Simulation summary

* Ca3MgAg4 [P4/mmm]: DFT-r2SCAN formation energy -0.24 eV/atom
* HfTi$_2$Ni$_3$PdAs$_4$ [Pm, #6]: DFT-r2SCAN formation energy -0.76 eV/atom
* yttrium iron telluride (Y$_4$FeTe) [Pnma, #62]: DFT-r2SCAN formation energy -0.47 eV/atom
* francium technetium oxide (Fr$_3$TcO$_4$) [Pmn2$_1$, #31]: r²SCAN+rVV10 formation energy -1.67 eV/atom
* rubidium iron plutonium oxide (Rb$_2$FePu$_3$O$_{12}$) [C2/m, #12]: DFT-r2SCAN formation energy -2.36 eV/atom
* yttrium platinum silicide (YPtSi$_2$) [Cmcm, #63]: DFT-r2SCAN formation energy -1.05 eV/atom
* AgHg2PaI6 [P-3m1]: r²SCAN+rVV10 formation energy -0.63 eV/atom
* potassium thallium strontium bromide (KTlSr$_2$Br$_6$) [R3, #146]: r²SCAN+rVV10 formation energy -2.00 eV/atom
* potassium cadmium rhodium fluoride (KCd$_2$RhF$_8$) [P2/m, #10]: DFT-r2SCAN formation energy -2.32 eV/atom
* MgIn12Ga7 [R-3]: DFT-r2SCAN formation energy 0.02 eV/atom
* C$_{10}$H$_{22}$N$_2$O [C2/c, #15]: r²SCAN+rVV10 formation energy -0.24 eV/atom
* rubidium cadmium neptunium selenide (Rb$_2$CdNp$_2$Se$_6$) [C2/m, #12]: r²SCAN+rVV10 formation energy -1.41 eV/atom